Calculated properties

At the r2SCAN+U level, Ca2Fe2GaLaO8 [Pm, No. 6] shows an electron density of states mass of 10 m_e, an effective density of conduction states at 300 K of 8.1e+20 per cm³, a distance to the next conduction band of its spin of 0.03 eV, a hole mass of 1.8 m_e, a hole density of states mass of 5.7 m_e and an effective density of valence states at 300 K of 3.4e+20 per cm³.

At the r2SCAN meta-GGA level, B2O6PbPu [R-3, No. 148] shows an electron density of states mass of 12 m_e, an effective density of conduction states at 300 K of 1.1e+21 per cm³, a distance to the next conduction band of its spin of 0.47 eV, a distance to the conduction bottom of the other spin of 1.02 eV, a hole mass of 7.0 m_e and a hole density of states mass of 8.0 m_e.

At the r2SCAN+rVV10 level, Cs2H2Pd [Pnnm, No. 58] shows an electron density of states mass of 1.5 m_e, an effective density of conduction states at 300 K of 4.7e+19 per cm³, a distance to the next conduction band of 0.22 eV, a hole mass of 3.8 m_e, a hole density of states mass of 5.9 m_e and an effective density of valence states at 300 K of 3.6e+20 per cm³.

According to r2SCAN+U, Ag3F6I2U [C2/m, No. 12] has an electron density of states mass of 43 m_e, an effective density of conduction states at 300 K of 7.1e+21 per cm³, a distance to the next conduction band of its spin of 0.00 eV, a distance to the conduction bottom of the other spin of 0.06 eV, a hole mass of 1.3 m_e and a hole density of states mass of 2.0 m_e.

According to r2SCAN+rVV10, C13H11ClF3NO2 [P-1, No. 2] has an electron density of states mass of 10 m_e, an effective density of conduction states at 300 K of 8e+20 per cm³, a distance to the next conduction band of 0.08 eV, a hole mass of 10 m_e, a hole density of states mass of 9.6 m_e and an effective density of valence states at 300 K of 7.5e+20 per cm³.

According to r2SCAN meta-GGA, AgF6Fr2Y [Fm-3m, No. 225] has an electron density of states mass of 0.47 m_e, an effective density of conduction states at 300 K of 8.1e+18 per cm³, a distance to the next conduction band of 2.65 eV, a hole mass of 4.5 m_e, a hole density of states mass of 22 m_e and an effective density of valence states at 300 K of 2.5e+21 per cm³.

At the r2SCAN+rVV10 level, C6H5O3N [P21] shows an electron density of states mass of 3.3 m_e, an effective density of conduction states at 300 K of 1.5e+20 per cm³, a distance to the next conduction band of 0.06 eV, a hole mass of 4.5 m_e, a hole density of states mass of 5.1 m_e and an effective density of valence states at 300 K of 2.9e+20 per cm³.

According to r2SCAN meta-GGA, Ca6FeN5 [P6_3/mcm, No. 193] has an electron density of states mass of 6.1 m_e, an effective density of conduction states at 300 K of 3.8e+20 per cm³, a distance to the next conduction band of its spin of 0.00 eV, a hole mass of 5.5 m_e, a hole density of states mass of 6.4 m_e and an effective density of valence states at 300 K of 4.1e+20 per cm³.